DFT results

PBEsol on HSE06 geometries gives a pair made of substitutional Pt and an interstitial C atom in Si (charge -1, spin 1/2, about Cs symmetry, nucleus: Si with 1 C at 1.87 Å, 3 Si at 2.30 to 2.51 Å and 1 Pt at 2.40 Å, 1.87 Å from the atom with the most spin, mean of 2 alike) (remark: another electronic state than HSE06's; the isotropic part lacks core polarization) an isotropic hyperfine interaction with the ²⁹Si nucleus of -14.7 MHz and a silicon-29 dipolar hyperfine coupling constant (A∥ − A_iso)/2 of -5.93 MHz.
DD-PBE0 on HSE06 geometries gives O on C's site in 4H-SiC (P63mc) (4H polytype, charge +1, spin 1/2, on the hexagonal site of C, about Cs symmetry, nucleus: Si with 4 C at 1.87 to 1.89 Å, 2.89 Å from the atom with the most spin) (remark: the isotropic part lacks core polarization) an isotropic hyperfine interaction with the ²⁹Si nucleus of -21.1 MHz and a silicon-29 dipolar hyperfine coupling constant (A∥ − A_iso)/2 of -1.82 MHz.